Simulation summary

Formula, Space group, System, Theory, Remark, Result
α-cristobalite SiO2(101) slab bearing 4.9 single silanols (≡Si-OH) per square nanometer of surface, -, "band of the Mo-O stretch of O bonded to Mo and Si (mixed with the Si-O stretch of O bonded to Mo and Si; one mode per cell) at the reacting site after the step O-MoCl4* + H2O → O-MoCl3(OH)* + HCl (earlier: MoCl5 binds at O-H and loses Cl as HCl), 1.6 nm² cell", rev-vdW-DF2, such values missed their lab check in r2SCAN+rVV10; the product may have lower forms, harmonic wavenumber 946 1/cm
ZnInGaO4, R3m, lead dopant on a zinc site, r²SCAN with HSE06 band edges, a further charge may be stable, max. stable charge state q 2 e; lowest charge state that is stable 0.00 e